We ran DFT (r2SCAN) on Bi2MoO6 [Cmce, #64] and found that its ∂Eg/∂p is -30.7 meV/GPa, its calculated dE_g/d ln V is 3.21 eV and its K is 104 GPa.
We ran DFT (r2SCAN) on SrPd4Si12 [Im-3, #204] and found that its principal component of the electric field gradient at the strontium site is 0.00 ×10²¹ V/m², its principal component of the electric field gradient at the palladium site is 1.23 ×10²¹ V/m², its electric field gradient asymmetry η at the palladium nucleus is 0.00, its magnitude of the Pd quadrupole coupling constant is 19.6 MHz, its max. NQR freq. (Pd) is 5.88 MHz and its principal component of the electric field gradient at the silicon site is -2.42 ×10²¹ V/m².
When Zr6In2S [Fm-3m, #225] is calculated with DFT (r2SCAN), the K/μ is 2.60, the longitudinal wave speed cL is 4.87 km s⁻¹, the transverse sound velocity is 2.46 km s⁻¹, the average sound velocity is 2.75 km s⁻¹, the characteristic Debye temperature Θ is 291 K and the κph,min is 0.69 W m-1 K-1.
When F [Cmce, #64] is calculated with r2SCAN+rVV10, the ΔEf is -0.09 eV per atom.
We ran r2SCAN shifted to the HSE06 gap with spin–orbit coupling on Bi2CuSbO6 [P21/c, #14] and found that its calculated absorption onset energy minus bandgap is 0.10 eV, its optical absorption edge at 10 μm⁻¹ (direct transitions only) is 2.92 eV, its direct-transition absorption coefficient α(589 nm) is 0.00 per μm and its limiting efficiency of a 0.5-micrometre-thick solar cell based on the direct absorption spectrum is 10.0 %.
We ran DFT (r2SCAN) on La4CoRh [C2/m, #12] and found that its Rh 4d orbital occupancy per atom is 8.3 and its rhodium 4d band centre (filled states only, Fermi level at zero) is -2.83 eV.
We ran r2SCAN+rVV10 on KCeHgCl6 [P-31c] and found that its magnitude of the spin contribution to the cerium magnetic moment in the presence of SOC is 0.98 Bohr magnetons.
When C4H10N12O8 [C2/c, #15] is calculated with hybrid DFT (HSE06), the calculated Eg (direct) is 4.56 eV and the calculated band gap including spin-orbit coupling is 4.30 eV.